Calculations on francium silver hafnium selenide (Fr₂Ag₂HfSe₄) (C2) with optPBE-vdW yield a calculated maximum gap around the Fermi energy of 1.615 eV and a calculated HOMO-LUMO energy gap ΔEHL of 1.615 eV.

In experiments on undoped SiSe2 (phase not stated), the band gap is 2.4 eV. With HSE06+D3, we obtain for Sn substituting for Si in silicon(IV) selenide (Ibam) (10% Sn) a calculated maximum gap around the Fermi energy of 2.702 eV and a calculated HOMO-LUMO energy gap ΔEHL of 2.702 eV.